Relaxed structures from a DFT study of N2 adsorbed on GaN(0001), with OH on three in four of the top Ga atoms and H2O on the rest

They can include metastable forms and reference structures, such as a clean host or a free molecule. Learned potentials proposed many of the starting structures, and made any amorphous part.

A slab (Ga48H24N50O12), relaxed in r2SCAN+rVV10 with the first 57 atoms held:
134
Lattice="11.0056 0 0 -5.5028 9.5311 0 0 0 29" pbc="T T F"
H 1.828 0.011 5
H -0.904 1.588 5.001
H 1.827 3.166 5.001
H 7.331 3.188 5
H 4.599 4.765 5.001
H 7.33 6.343 5
H 1.828 6.365 5.001
H -0.904 7.942 5.001
H 1.827 9.52 5.001
N 7.339 0.003 6.021
N 4.586 1.588 5.954
N 10.085 1.588 6.021
N 1.836 3.18 6.021
N 7.339 3.174 6.02
N -0.917 4.766 5.954
N 4.582 4.765 6.021
N -3.667 6.357 6.02
N 1.836 6.351 6.021
N -0.921 7.942 6.021
N 4.586 7.942 5.954
N -3.667 9.528 6.02
Ga 3.708 0.068 6.604
Ga 0.917 1.588 6.64
Ga 6.341 1.589 6.604
Ga 3.708 3.109 6.604
Ga -1.795 3.245 6.604
Ga 0.839 4.766 6.604
Ga 6.42 4.765 6.64
Ga -1.795 6.286 6.604
Ga 3.708 6.422 6.604
Ga 0.917 7.942 6.64
Ga 6.342 7.943 6.604
Ga 3.708 9.463 6.603
N 3.668 0 8.56
N 9.171 0 8.56
N 0.917 1.589 8.56
N 6.42 1.589 8.56
N -1.834 3.177 8.56
N 3.668 3.177 8.56
N 0.917 4.766 8.56
N 6.42 4.766 8.56
N -1.834 6.354 8.56
N 3.668 6.354 8.56
N -4.586 7.943 8.56
N 0.917 7.943 8.56
Ga 1.834 0 9.198
Ga 7.337 0 9.198
Ga -0.917 1.589 9.198
Ga 4.586 1.589 9.198
Ga 1.834 3.177 9.198
Ga 7.337 3.177 9.198
Ga -0.917 4.766 9.198
Ga 4.586 4.766 9.198
Ga -3.668 6.354 9.198
Ga 1.834 6.354 9.198
Ga -0.917 7.943 9.198
Ga 4.586 7.943 9.198
N -0.912 1.601 11.132
N 1.837 3.173 11.143
N 7.336 3.163 11.145
N -0.916 4.775 11.141
N 4.586 4.769 11.142
N 7.339 6.34 11.133
N 1.829 6.356 11.141
N -0.913 7.941 11.144
N 4.585 7.955 11.135
N -3.666 9.525 11.13
N 4.59 1.591 11.155
N 1.824 9.529 11.151
Ga 9.168 0.021 11.771
Ga 0.919 1.575 11.778
Ga 6.419 1.583 11.828
Ga -1.831 3.19 11.791
Ga 3.671 3.178 11.786
Ga 0.914 4.764 11.787
Ga 6.427 4.753 11.783
Ga -1.837 6.358 11.803
Ga 3.665 6.368 11.764
Ga -4.579 7.932 11.767
Ga 0.914 7.938 11.816
Ga -1.835 9.528 11.791
N 9.179 0.04 13.706
N 0.932 1.566 13.709
N -1.827 3.202 13.725
N 6.42 4.734 13.717
N 0.921 4.754 13.734
N -1.853 6.359 13.746
N 3.676 6.388 13.71
N 6.424 7.919 13.699
N -1.843 9.528 13.723
N 6.413 1.572 13.806
N 3.67 3.198 13.754
N 0.917 7.921 13.767
Ga 1.823 3.162 14.305
Ga 4.597 4.792 14.285
Ga 4.598 7.981 14.265
Ga -0.899 1.623 14.362
Ga 4.558 1.578 14.398
Ga 7.36 3.168 14.404
Ga -0.916 4.781 14.402
Ga 1.848 6.336 14.387
Ga 7.319 6.338 14.382
Ga -0.934 7.945 14.399
Ga -3.669 9.507 14.372
Ga 1.857 9.504 14.404
O 4.201 1.641 16.21
O -0.63 1.794 16.172
O 1.874 2.862 16.224
O 7.659 3.335 16.214
O -0.696 5.078 16.199
O 4.586 5.071 16.202
O 2.18 6.102 16.188
O 6.972 6.233 16.199
O -1.001 8.177 16.216
O 4.665 8.229 16.187
O -3.962 9.365 16.192
O 2.238 9.354 16.203
H 2.699 2.296 16.407
H 3.707 5.529 16.416
H 5.391 5.647 16.4
H 3.84 8.748 16.424
H 5.522 8.743 16.384
H 1.039 2.372 16.462
H 7.392 5.417 16.518
H 4.252 0.741 16.571
H 9.569 2.129 16.587
H 1.436 5.642 16.605
H -0.952 7.312 16.649
H -3.332 8.733 16.568
H -1.264 4.506 16.726
H 1.572 8.823 16.658
H 7.01 2.888 16.77
N 6.367 1.561 18.577
N 6.045 0.653 19.091

A slab (Ga48H24N50O12), relaxed in r2SCAN+rVV10 with the first 57 atoms held:
134
Lattice="11.0056 0 0 -5.5028 9.5311 0 0 0 29" pbc="T T F"
H 1.828 0.011 5
H -0.904 1.588 5.001
H 1.827 3.166 5.001
H 7.331 3.188 5
H 4.599 4.765 5.001
H 7.33 6.343 5
H 1.828 6.365 5.001
H -0.904 7.942 5.001
H 1.827 9.52 5.001
N 7.339 0.003 6.021
N 4.586 1.588 5.954
N 10.085 1.588 6.021
N 1.836 3.18 6.021
N 7.339 3.174 6.02
N -0.917 4.766 5.954
N 4.582 4.765 6.021
N -3.667 6.357 6.02
N 1.836 6.351 6.021
N -0.921 7.942 6.021
N 4.586 7.942 5.954
N -3.667 9.528 6.02
Ga 3.708 0.068 6.604
Ga 0.917 1.588 6.64
Ga 6.341 1.589 6.604
Ga 3.708 3.109 6.604
Ga -1.795 3.245 6.604
Ga 0.839 4.766 6.604
Ga 6.42 4.765 6.64
Ga -1.795 6.286 6.604
Ga 3.708 6.422 6.604
Ga 0.917 7.942 6.64
Ga 6.342 7.943 6.604
Ga 3.708 9.463 6.603
N 3.668 0 8.56
N 9.171 0 8.56
N 0.917 1.589 8.56
N 6.42 1.589 8.56
N -1.834 3.177 8.56
N 3.668 3.177 8.56
N 0.917 4.766 8.56
N 6.42 4.766 8.56
N -1.834 6.354 8.56
N 3.668 6.354 8.56
N -4.586 7.943 8.56
N 0.917 7.943 8.56
Ga 1.834 0 9.198
Ga 7.337 0 9.198
Ga -0.917 1.589 9.198
Ga 4.586 1.589 9.198
Ga 1.834 3.177 9.198
Ga 7.337 3.177 9.198
Ga -0.917 4.766 9.198
Ga 4.586 4.766 9.198
Ga -3.668 6.354 9.198
Ga 1.834 6.354 9.198
Ga -0.917 7.943 9.198
Ga 4.586 7.943 9.198
N -0.913 1.602 11.133
N 1.836 3.172 11.143
N 7.337 3.163 11.144
N -0.917 4.775 11.142
N 4.585 4.769 11.142
N 7.339 6.341 11.133
N 1.828 6.356 11.141
N -0.913 7.941 11.145
N 4.585 7.955 11.136
N -3.667 9.526 11.131
N 1.824 9.528 11.149
N 4.589 1.591 11.153
Ga 9.168 0.021 11.772
Ga 0.918 1.576 11.779
Ga 6.418 1.582 11.825
Ga -1.831 3.191 11.794
Ga 3.671 3.178 11.785
Ga 0.913 4.764 11.788
Ga 6.426 4.753 11.781
Ga -1.837 6.357 11.803
Ga 3.664 6.369 11.765
Ga -4.579 7.932 11.767
Ga 0.914 7.938 11.815
Ga -1.835 9.528 11.79
N 9.179 0.04 13.707
N 0.93 1.565 13.711
N -1.829 3.203 13.731
N 6.418 4.734 13.713
N 0.921 4.753 13.735
N -1.854 6.359 13.747
N 3.676 6.388 13.71
N 6.424 7.92 13.7
N -1.843 9.529 13.724
N 6.413 1.57 13.799
N 3.67 3.196 13.752
N 0.917 7.922 13.766
Ga 1.824 3.161 14.305
Ga 4.596 4.791 14.284
Ga 4.598 7.982 14.267
Ga -0.901 1.623 14.366
Ga 4.561 1.578 14.395
Ga 7.354 3.166 14.398
Ga -0.916 4.782 14.406
Ga 1.847 6.337 14.387
Ga 7.317 6.337 14.381
Ga -0.935 7.946 14.396
Ga -3.668 9.507 14.373
Ga 1.857 9.505 14.405
O 4.229 1.656 16.21
O -0.627 1.8 16.173
O 1.891 2.859 16.225
O 7.608 3.316 16.218
O -0.689 5.1 16.201
O 4.576 5.066 16.201
O 2.179 6.103 16.188
O 6.965 6.211 16.195
O -0.998 8.167 16.214
O 4.672 8.233 16.189
O -3.954 9.368 16.194
O 2.243 9.374 16.202
H 2.723 2.304 16.408
H 3.696 5.525 16.413
H 5.383 5.64 16.398
H 5.533 8.74 16.388
H 3.851 8.754 16.43
H 1.065 2.362 16.472
H 7.366 5.379 16.501
H 4.291 0.765 16.588
H 9.564 2.097 16.602
H 1.431 5.649 16.604
H -0.923 7.294 16.629
H -3.304 8.763 16.581
H 6.929 2.862 16.73
H 1.566 8.881 16.68
H -1.219 4.516 16.753
N -2.661 7.456 18.895
N -2.34 6.415 18.983

A slab (Ga48H24N50O12), relaxed in r2SCAN+rVV10 with the first 57 atoms held:
134
Lattice="11.0056 0 0 -5.5028 9.5311 0 0 0 29" pbc="T T F"
H 1.828 0.011 5
H -0.904 1.588 5.001
H 1.827 3.166 5.001
H 7.331 3.188 5
H 4.599 4.765 5.001
H 7.33 6.343 5
H 1.828 6.365 5.001
H -0.904 7.942 5.001
H 1.827 9.52 5.001
N 7.339 0.003 6.021
N 4.586 1.588 5.954
N 10.085 1.588 6.021
N 1.836 3.18 6.021
N 7.339 3.174 6.02
N -0.917 4.766 5.954
N 4.582 4.765 6.021
N -3.667 6.357 6.02
N 1.836 6.351 6.021
N -0.921 7.942 6.021
N 4.586 7.942 5.954
N -3.667 9.528 6.02
Ga 3.708 0.068 6.604
Ga 0.917 1.588 6.64
Ga 6.341 1.589 6.604
Ga 3.708 3.109 6.604
Ga -1.795 3.245 6.604
Ga 0.839 4.766 6.604
Ga 6.42 4.765 6.64
Ga -1.795 6.286 6.604
Ga 3.708 6.422 6.604
Ga 0.917 7.942 6.64
Ga 6.342 7.943 6.604
Ga 3.708 9.463 6.603
N 3.668 0 8.56
N 9.171 0 8.56
N 0.917 1.589 8.56
N 6.42 1.589 8.56
N -1.834 3.177 8.56
N 3.668 3.177 8.56
N 0.917 4.766 8.56
N 6.42 4.766 8.56
N -1.834 6.354 8.56
N 3.668 6.354 8.56
N -4.586 7.943 8.56
N 0.917 7.943 8.56
Ga 1.834 0 9.198
Ga 7.337 0 9.198
Ga -0.917 1.589 9.198
Ga 4.586 1.589 9.198
Ga 1.834 3.177 9.198
Ga 7.337 3.177 9.198
Ga -0.917 4.766 9.198
Ga 4.586 4.766 9.198
Ga -3.668 6.354 9.198
Ga 1.834 6.354 9.198
Ga -0.917 7.943 9.198
Ga 4.586 7.943 9.198
N -0.912 1.601 11.132
N 1.837 3.172 11.143
N 7.336 3.163 11.144
N -0.916 4.774 11.141
N 4.587 4.769 11.142
N 7.339 6.34 11.133
N 1.829 6.355 11.141
N -0.912 7.941 11.144
N 4.585 7.954 11.136
N -3.667 9.524 11.13
N 4.59 1.59 11.154
N 1.824 9.528 11.15
Ga 9.168 0.021 11.771
Ga 0.919 1.575 11.779
Ga 6.419 1.582 11.827
Ga -1.831 3.19 11.791
Ga 3.672 3.178 11.786
Ga 0.914 4.763 11.787
Ga 6.429 4.752 11.784
Ga -1.836 6.357 11.803
Ga 3.665 6.367 11.765
Ga -4.579 7.931 11.768
Ga 0.914 7.937 11.816
Ga -1.835 9.527 11.79
N 9.179 0.04 13.706
N 0.932 1.565 13.711
N -1.829 3.202 13.725
N 6.422 4.733 13.718
N 0.922 4.752 13.734
N -1.851 6.359 13.746
N 3.676 6.386 13.71
N 6.424 7.917 13.7
N -1.845 9.527 13.723
N 6.412 1.569 13.803
N 3.672 3.197 13.753
N 0.918 7.92 13.767
Ga 1.825 3.161 14.304
Ga 4.599 4.791 14.285
Ga 4.597 7.98 14.265
Ga -0.9 1.623 14.361
Ga 4.559 1.576 14.393
Ga 7.359 3.164 14.408
Ga -0.918 4.779 14.403
Ga 1.848 6.333 14.388
Ga 7.322 6.337 14.382
Ga -0.934 7.945 14.398
Ga -3.67 9.505 14.373
Ga 1.857 9.503 14.403
O 4.2 1.638 16.206
O -0.638 1.802 16.171
O 1.894 2.855 16.222
O 7.645 3.302 16.218
O -0.722 5.091 16.201
O 4.605 5.073 16.202
O 2.182 6.103 16.188
O 6.974 6.242 16.201
O -1.003 8.177 16.215
O 4.658 8.228 16.187
O -3.965 9.369 16.194
O 2.235 9.351 16.203
H 2.729 2.294 16.397
H 3.734 5.532 16.424
H 5.418 5.646 16.394
H 3.83 8.742 16.422
H 5.511 8.745 16.386
H 1.071 2.356 16.471
H 7.428 5.454 16.542
H 4.246 0.737 16.566
H 9.546 2.098 16.586
H 1.434 5.649 16.604
H -3.345 8.727 16.57
H -1.185 4.434 16.731
H -0.962 7.314 16.651
H 1.568 8.82 16.657
H 6.989 2.847 16.759
N 6.293 1.565 18.58
N 5.911 0.697 19.122

A slab (Ga48H24N50O12), relaxed in r2SCAN+rVV10 with the first 57 atoms held:
134
Lattice="11.0056 0 0 -5.5028 9.5311 0 0 0 29" pbc="T T F"
H 1.828 0.011 5
H -0.904 1.588 5.001
H 1.827 3.166 5.001
H 7.331 3.188 5
H 4.599 4.765 5.001
H 7.33 6.343 5
H 1.828 6.365 5.001
H -0.904 7.942 5.001
H 1.827 9.52 5.001
N 7.339 0.003 6.021
N 4.586 1.588 5.954
N 10.085 1.588 6.021
N 1.836 3.18 6.021
N 7.339 3.174 6.02
N -0.917 4.766 5.954
N 4.582 4.765 6.021
N -3.667 6.357 6.02
N 1.836 6.351 6.021
N -0.921 7.942 6.021
N 4.586 7.942 5.954
N -3.667 9.528 6.02
Ga 3.708 0.068 6.604
Ga 0.917 1.588 6.64
Ga 6.341 1.589 6.604
Ga 3.708 3.109 6.604
Ga -1.795 3.245 6.604
Ga 0.839 4.766 6.604
Ga 6.42 4.765 6.64
Ga -1.795 6.286 6.604
Ga 3.708 6.422 6.604
Ga 0.917 7.942 6.64
Ga 6.342 7.943 6.604
Ga 3.708 9.463 6.603
N 3.668 0 8.56
N 9.171 0 8.56
N 0.917 1.589 8.56
N 6.42 1.589 8.56
N -1.834 3.177 8.56
N 3.668 3.177 8.56
N 0.917 4.766 8.56
N 6.42 4.766 8.56
N -1.834 6.354 8.56
N 3.668 6.354 8.56
N -4.586 7.943 8.56
N 0.917 7.943 8.56
Ga 1.834 0 9.198
Ga 7.337 0 9.198
Ga -0.917 1.589 9.198
Ga 4.586 1.589 9.198
Ga 1.834 3.177 9.198
Ga 7.337 3.177 9.198
Ga -0.917 4.766 9.198
Ga 4.586 4.766 9.198
Ga -3.668 6.354 9.198
Ga 1.834 6.354 9.198
Ga -0.917 7.943 9.198
Ga 4.586 7.943 9.198
N -0.913 1.602 11.133
N 1.835 3.172 11.143
N 7.337 3.163 11.144
N -0.917 4.774 11.142
N 4.586 4.769 11.141
N 7.339 6.341 11.133
N 1.828 6.355 11.142
N -0.913 7.941 11.145
N 4.585 7.955 11.136
N -3.667 9.525 11.131
N 1.824 9.527 11.149
N 4.589 1.59 11.153
Ga 9.168 0.021 11.772
Ga 0.918 1.575 11.78
Ga 6.418 1.581 11.824
Ga -1.832 3.191 11.793
Ga 3.671 3.177 11.785
Ga 0.913 4.763 11.789
Ga 6.427 4.752 11.781
Ga -1.837 6.357 11.803
Ga 3.664 6.368 11.765
Ga -4.579 7.931 11.769
Ga 0.914 7.938 11.816
Ga -1.836 9.528 11.791
N 9.179 0.04 13.707
N 0.93 1.566 13.713
N -1.831 3.203 13.729
N 6.419 4.733 13.712
N 0.92 4.753 13.736
N -1.853 6.359 13.747
N 3.676 6.387 13.71
N 6.424 7.918 13.703
N -1.844 9.529 13.726
N 6.413 1.568 13.797
N 3.67 3.196 13.751
N 0.918 7.921 13.767
Ga 1.825 3.161 14.305
Ga 4.597 4.79 14.282
Ga 4.597 7.981 14.268
Ga -0.902 1.623 14.366
Ga 4.562 1.578 14.393
Ga 7.354 3.164 14.399
Ga -0.919 4.781 14.406
Ga 1.848 6.335 14.39
Ga 7.319 6.335 14.381
Ga -0.934 7.945 14.398
Ga -3.67 9.506 14.375
Ga 1.857 9.505 14.404
O 4.234 1.663 16.212
O -0.641 1.818 16.173
O 1.905 2.861 16.226
O 7.597 3.295 16.219
O -0.717 5.112 16.201
O 4.59 5.058 16.198
O 2.187 6.103 16.189
O 6.96 6.212 16.195
O -1.001 8.165 16.216
O 4.665 8.235 16.189
O -3.961 9.377 16.196
O 2.244 9.374 16.202
H 2.744 2.309 16.403
H 3.717 5.521 16.417
H 5.404 5.627 16.392
H 5.523 8.746 16.389
H 3.84 8.753 16.427
H 1.087 2.36 16.482
H 7.39 5.4 16.515
H 4.297 0.774 16.595
H 9.536 2.085 16.595
H 1.439 5.652 16.607
H -0.942 7.292 16.632
H -3.314 8.772 16.588
H 6.91 2.84 16.721
H 1.566 8.882 16.681
H -1.147 4.452 16.755
N -2.285 6.173 18.969
N -2.618 7.214 18.969
